gallium nitride, Fe-P pair (FeGa–PN), charge 0, C3v symmetry; HSE06 at r2SCAN's lattice; average distance between the defect P atom and 3 neighboring Ga atoms: 2.213 Å